The reaction O-H* + Ru(tmm)(CO)3 → O-Ru(CO)3(tmm·H)* (Ru(tmm)(CO)3 = tricarbonyl(trimethylenemethane)ruthenium) at a full inhibitor layer of (dimethylamino)dimethyl(3,3,3-trifluoropropyl)silane (bound by SiMe2(C2H4CF3)(NMe2) + H* → SiC5H10F3* + C2H7N; 0.7 per nm²) on methylated a-SiO2 (SiOCH model) with 2.8 Si-CH3 and 1.4 OH per nm² (in-plane cell area 1.45 nm², pressure of the gas 10 Pa) was studied in transition-state theory on ωB97M-V//r²SCAN+rVV10 (remark: not checked against measurements; an unconfirmed saddle; one patch of a glass that a learned potential made; the slab may have a lower form; with estimated vibrations), where its log10 of the rate constant of the reaction from the adsorbed state in s⁻¹ (250 °C) equals -8.5.